DFT results

At the DFT (PBEsol) level, monoclinic SbVSe₂Te₂ (space group P2/m) shows a minimum first-shell distance around Se of 2.458 Å and a largest Se–ligand distance in the first coordination shell of 2.770 Å. At the r²SCAN+D3(BJ) level, monoclinic CuSe₂O₅ (space group C2/c) (remark: not the ground state) shows a minimum first-shell distance around Se of 1.676 Å and a largest Se–ligand distance in the first coordination shell of 1.838 Å. At the PBE+D3(BJ) level, monoclinic TiZrSe₂Te₂ (space group P2/m) shows a minimum first-shell distance around Se of 2.585 Å and a largest Se–ligand distance in the first coordination shell of 2.666 Å. At the rev-vdW-DF2 level, monoclinic NbCrS₂Se₂ (space group P2/m) shows a minimum first-shell distance around Se of 2.510 Å and a largest Se–ligand distance in the first coordination shell of 2.598 Å. At the r²SCAN+rVV10 level, monoclinic VMo₃Se₄Te₄ (space group Cm) shows a minimum first-shell distance around Se of 2.494 Å and a largest Se–ligand distance in the first coordination shell of 2.542 Å. At the PBE+D3(BJ) level, monoclinic Se₂S (space group C2) shows a minimum first-shell distance around Se of 2.269 Å and a largest Se–ligand distance in the first coordination shell of 2.434 Å. According to PBE+D3(BJ), monoclinic Sb₆S₂Se₃Te₄ (space group Cm) has a minimum first-shell distance around Se of 2.781 Å and a largest Se–ligand distance in the first coordination shell of 2.823 Å. At the DFT (PBE) level, PtPdTe2Se2 (space group Pm) shows a minimum first-shell distance around Se of 2.579 Å and a largest Se–ligand distance in the first coordination shell of 2.668 Å. At the PBE+D3(BJ) level, monoclinic MoZrSe₂Te₂ (space group Cm) shows a minimum first-shell distance around Se of 2.526 Å and a largest Se–ligand distance in the first coordination shell of 2.634 Å. At the DFT (PBE) level, monoclinic In₈TeSeS₆ (space group Cm) shows a minimum first-shell distance around Se of 2.673 Å and a largest Se–ligand distance in the first coordination shell of 2.687 Å. At the PBE+D3(BJ) level, Bi3SbSeTe5 (space group Cm) shows a minimum first-shell distance around Se of 2.849 Å and a largest Se–ligand distance in the first coordination shell of 2.907 Å. According to DFT (PBEsol), monoclinic Cd₂Mg₂Te₃Se (space group C2) has a minimum first-shell distance around Se of 2.578 Å and a largest Se–ligand distance in the first coordination shell of 2.672 Å. According to DFT (PBE), monoclinic Zr₃HfSe₈ (space group C2/m) has a minimum first-shell distance around Se of 2.663 Å and a largest Se–ligand distance in the first coordination shell of 3.009 Å. At the r2SCAN meta-GGA level, monoclinic In₄CdZnSe₈ (space group C2) shows a minimum first-shell distance around Se of 2.489 Å and a largest Se–ligand distance in the first coordination shell of 2.653 Å. According to PBE+D3(BJ), monoclinic PtSSe (space group C2/m) has a minimum first-shell distance around Se of 2.506 Å and a largest Se–ligand distance in the first coordination shell of 2.515 Å. According to r2SCAN meta-GGA, monoclinic Ag₃TlSe₂ (space group C2/m) has a minimum first-shell distance around Se of 2.600 Å and a largest Se–ligand distance in the first coordination shell of 2.759 Å.